{"compound": "Cu(111) (clean surface)", "system": "surface Cu atom (bonded to 9 Cu, and to Cl of the adsorbate; level with the adsorbate-free surface's top heavy atom; one of 4 alike) beside intact adsorbed MoCl5, coverage 1.14 per nm²", "method": "r2SCAN on r2SCAN+rVV10 geometries", "initial-state Bader charge of Cu (no core hole) [e]": 0.14}